Calculated properties

With r2SCAN meta-GGA, we obtain for the recoil ejection of O from the surface of bare tetragonal SrTiO3(001), SrO-ended (kick along the outward normal to the O atom, which has 1 O-Ti and 4 O-Sr bonds to the surface and is outermost, 1.21 nm² cell at 0 K) (remark: on a coarse k-mesh that may miss the band edges) a theoretical band gap E_g of the slab prior to recoil of 2.38 eV. With r2SCAN meta-GGA, we obtain for the recoil ejection of F from the surface of hydroxylated monoclinic HfO2(001), with 7.6 bridging OH per nm², then modified (OH replaced by F: 0.9 per nm²) (kick along the outward normal to the F atom, which has 2 F-Hf bonds to the surface and lies 0.60 Å below the highest atom, 1.06 nm² cell at 0 K) (remark: on a coarse k-mesh that may miss the band edges) a theoretical band gap E_g of the slab prior to recoil of 4.87 eV.